DFT results

diamond cubic Si in Fd-3m, Fe on Si's site, charge 0, spin 2, about Cs symmetry, nucleus: Si with 3 Si at 2.34 to 2.35 Å and 1 Fe at 2.39 Å, 2.39 Å from the atom with the most spin by HSE06 hybrid DFT (remark: the isotropic part lacks core polarization) -> eigenvalue of A(²⁹Si) closest to zero -7.68 MHz, ²⁹Si A-tensor principal component of second-largest magnitude -8.24 MHz, largest-magnitude principal component of A(²⁹Si) -19.6 MHz
quartz (SiO₂) in P3₂21, no. 154, (As(Si) + Fᵢ) complex, charge -1, spin 1/2, about C1 symmetry, nucleus: Si with 4 O at 1.60 to 1.63 Å, 3.07 Å from the atom with the most spin by HSE06 hybrid DFT (remark: this charge is never the stable one; the isotropic part lacks core polarization) -> eigenvalue of A(²⁹Si) closest to zero -5.79 MHz, ²⁹Si A-tensor principal component of second-largest magnitude -6.08 MHz, largest-magnitude principal component of A(²⁹Si) -11.3 MHz
4H-SiC in P63mc, vacancy of Si next to interstitial H, 4H polytype, charge -1, spin 1, on the hexagonal site of Si, about C3v symmetry, nucleus: Si with 4 C at 1.83 to 1.90 Å, 1.83 Å from the atom with the most spin, mean of 3 alike by HSE06 hybrid DFT (remark: the isotropic part lacks core polarization) -> eigenvalue of A(²⁹Si) closest to zero 12.4 MHz, ²⁹Si A-tensor principal component of second-largest magnitude 12.6 MHz, largest-magnitude principal component of A(²⁹Si) 12.8 MHz
beta-Si₃N₄ in P6₃/m, no. 176, Al(Si), charge 0, spin 1/2, about Cs symmetry, nucleus: Si with 4 N at 1.72 to 1.74 Å, 4.31 Å from the atom with the most spin, mean of 2 alike by HSE06 hybrid DFT (remark: the isotropic part lacks core polarization) -> eigenvalue of A(²⁹Si) closest to zero 0.96 MHz, ²⁹Si A-tensor principal component of second-largest magnitude 1.37 MHz, largest-magnitude principal component of A(²⁹Si) 1.47 MHz